Compound  Space group  Functional  Volume [Å³ per atom]
Ba2O  R-3m  r2SCAN+rVV10  32
mu-Ta7Co6  -  r2SCAN  14